DFT results

According to HSE, Ca2Au4SO7 in P1 (middle pair) has a lattice constant a of 6.709 Å, a lattice constant b of 6.761 Å, a lattice constant c of 8.864 Å and a shortest distance between the two S atoms of 3.345 Å.
At the r²SCAN level, BaLa2S4 in Cmcm shows a lattice constant a of 4.230 Å, a lattice constant b of 13.96 Å and a lattice constant c of 13.99 Å.
At the r²SCAN level, a $\mathrm{Mo_{Hf}}$ center (12-fold site) in tetragonal Hf$_{5}$Te$_{4}$ in I4/m, #87 (with 20% molybdenum) shows a lattice constant a of 10.49 Å, a lattice constant c of 3.861 Å, a mean distance from the doped site to its 12 nearest neighbours of 3.001 Å and a change in volume per atom of -2.441 %.
According to r²SCAN, a $\mathrm{Cd_{In}}$ center in monoclinic Au$_{3}$Ag$_{7}$In$_{2}$ in P2/m, #10 (1 in every 4 substituted) has a lattice constant a of 3.847 Å, a lattice constant b of 4.185 Å, a lattice constant c of 14.74 Å, a mean distance from the doped site to its 8 nearest neighbours of 2.858 Å and a change in volume per atom of -0.318 %.